Simulation summary

amorphous InGaZnO4, Ga atom (bonded to 4 O; 3.70 Å from the defect) at an O vacancy (charge +2; the missing O was bonded to 3 In and 1 Ga; nearest metals In at 2.2 Å, Ga at 2.2 Å, In at 2.4 Å, In at 2.9 Å and Zn at 3.5 Å) by HSE06 on r²SCAN geometries (remark: such values missed their lab check; a learned potential made the glass) → ⁷¹Ga C_Q -14.3 MHz